Computed values

We ran revTPSS on Ti$_4$PdPtNi$_2$Si$_4$ (Pm, no. 6) (remark: doubtful: it includes the strain energy of another functional's geometry) and found that its energy of mixing from Ti2PtNiSi2 and Ti2PdNiSi2 in the Pmc21 structure is -0.034 meV/atom.